Calculated properties

## InGaSbAs (R3m), (11-20)-oriented surface, 6.5 Å thick film
vdW-DF2 results
remark: doubtful: it includes the strain energy of another functional's geometry
surface energy per unit area: 0.41 J/m²

## indium selenide InSe (R3m)
r²SCAN+rVV10 results
theoretical VBM–CBM gap: 0.70 eV
experiment: band gap 1.25 eV (γ, single crystal, 298 K, PL peak energy, exfoliated multilayer flake about 20 nm thick, photoluminescence)

## antifluorite K2PtCl6 (Fm-3m), (110) surface, 13.7 Å film
BLYP results
E_vac − E_CBM: 4.76 eV

## intermetallic EuPtAl2Ga (Fmm2)
DFT (PBEsol) results
mean atomic volume: 19.2 Å³/atom

## intermetallic CoPtCu (P3m1), (11-20)-oriented surface, 4.0 Å thick film
MACE-MPA-0 (machine-learned potential) results
surface energy per unit area: 1.86 J/m²

## manganese phosphide MnP (Pnma)
PET-OMat-S (machine-learned potential) results
E_f: -0.66 eV/atom
experiment: formation enthalpy -23 kcal/mol, or -0.499 eV/atom (298 K)

## luzonite-type InGa3P4 (P-43m)
GFN1-xTB (tight binding) results
mean atomic volume: 23.1 Å³/atom

## scandium indium gallium oxide ScIn2GaO6 (R3)
r2SCAN meta-GGA results
average electron effective mass: 0.29 m₀

## hafnium zirconium nitride HfZrN2 (P4/mmm), (110)-oriented surface, 11.3 Å thick film
PW91 results
work function Φ: 2.29 eV

## α-CsCl, (110)-oriented surface, 5.7 Å thick film
DFT (PBE) results
surface energy per unit area: 0.17 J/m²

## K2MgH2F2 (I4/mmm), (001)-oriented surface, 13.3 Å thick film
DFT (PBE) results
ionization potential (IP): 4.27 eV

## W3MoSe8 (Pmm2), neutral Mo-on-Se antisite (site 1 of 4), 24-atom cell
rev-vdW-DF2 results
average outward displacement of the defect's nearest neighbors: -0.093 Å
maximum atomic displacement in the host lattice: 0.098 Å

## Sb6SSe2Te6 (Cm), atomically thin sheet, layer count 1
r²SCAN+D3(BJ) results
remark: doubtful: it includes the strain energy of another functional's geometry
E_f: -0.10 eV/atom

## Sr, (311) film, about 8 Å thick, with Cs for the outermost Sr
DFT (PBEsol) results
work function Φ: 2.09 eV

## scandium aluminum nitride Sc3AlN4 (C2/m), (010)-oriented surface, 4.6 Å thick film
DFT (PBEsol) results
surface energy per unit area: 3.07 J/m²

## SnSi7C8 (F-43m)
DFT (PBE) results
harmonic mean of the directional hole effective masses: 0.650 m₀

## Ga2NP (R3m)
PET-OMat-S (machine-learned potential) results
mean atomic volume: 16.1 Å³/atom

## RuO2 (P42/mnm), neutral N interstitial, 24-atom cell, Ru-rich
MACE-MPA-0 (machine-learned potential) results
E_f: 3.31 eV

## indium gallium aluminum oxide InGa2AlO6 (Cm), neutral O-site vacancy (next to 2 Ga and 1 In), pure-element reservoirs, 30-atom supercell
r²SCAN+D4 results
remark: doubtful: it includes the strain energy of another functional's geometry
E_f: 3.47 eV

## CoCu3Al2 (R-3m)
DFT (PBE) results
density of electronic states g(E) within roughly 0.4 eV on either side of the Fermi level: 0.740 states/eV per atom
near-E_F spin polarization: -33.82 %
largest single-site spin moment (m_max): 0.958 μB

## Bi3SbSeTe5 (Cm), atomically thin sheet, layer count 1
r²SCAN+D3(BJ) results
remark: doubtful
ionization potential (IP): 5.36 eV

## TiTaSi2 (P-6m2)
PET-OMAD-S (machine-learned potential) results
stiffness matrix element C44: 148.7 GPa
ν_H: 0.305

## gallium indium antimonide Ga3In2Sb5 (R3m), neutral Ga antisite on the Sb site (site 1 of 5), supercell of 30 atoms
DFT (PBEsol) results
density of electronic states g(E) within roughly 0.4 eV on either side of the Fermi level: 0.183 states/eV per atom

## ZnAl2O4 spinel (Fd-3m), neutral Li interstitial defect, pure-element reservoirs, 28-atom supercell
MACE-MPA-0 (machine-learned potential) results
remark: doubtful
E_f: 0.84 eV

## intermetallic RuRh2Co2 (I4/mmm)
PET-OMat-S (machine-learned potential) results
stiffness matrix element C44: 166.3 GPa

## Bi2InSbTe6 (Pm)
MACE-MPA-0+D3(BJ) (machine-learned potential) results
isotropic shear modulus μ (Hill approximation): 15.10 GPa
Hill-averaged Young's modulus: 39.55 GPa
ν_H: 0.310

## Ga4Al3BN4As4 (P3m1)
DFT (PBEsol) results
density of electronic states g(E) within roughly 0.4 eV on either side of the Fermi level: 0.124 states/eV per atom
energy of mixing ΔE_mix (reference states: GaAlNAs and GaBNAs, both in space group P3m1): 34.46 meV/atom

## rhombohedral BaTiO3 (R3m), Sb-for-Ti substitution, 1 out of 7
DFT (PBEsol) results
remark: doubtful
ΔE_sub: 6.12 eV

## hafnium zirconium vanadium sulfide HfZrV2S8 (C2/m)
r2SCAN meta-GGA results
magnetization M: 0.17 μ_B/atom

## Hf5C2N3 (R-3m), (100) surface, 11.1 Å film
DFT (PBEsol) results
remark: doubtful: it includes the strain energy of another functional's geometry
surface energy per unit area: 3.85 J/m²

## intermetallic AgCu (P4/nmm), (001)-oriented surface, 14.3 Å thick film
DFT (PBEsol) results
density of electronic states g(E) within roughly 0.2 eV on either side of the Fermi level: 0.305 states/eV per atom

## niobium titanium vanadium oxide Nb2TiVO8 (Cm)
HSE06 hybrid DFT results
theoretical VBM–CBM gap: 0.00 eV